{"compound": "BaSiO3", "space_group": "P-1, #2", "method": "r2SCAN shifted to the HSE06 gap", "refractive index at long wavelengths": 1.67, "electronic permittivity": 2.77, "refractive index at 589 nm": 1.68, "birefringence at long wavelengths": 0.015, "birefringence at 589 nm": 0.015, "Abbe number": 62, "observed": "BaSiO3 (P212121): refractive index = 1.67"}
{"compound": "Na3Sc2IrO6", "space_group": "C2/m, #12", "method": "r2SCAN shifted to the HSE06 gap", "refractive index at long wavelengths": 2.00, "electronic permittivity": 3.98, "refractive index at 589 nm": 2.04, "birefringence at long wavelengths": 0.172, "birefringence at 589 nm": 0.195, "Abbe number": 30}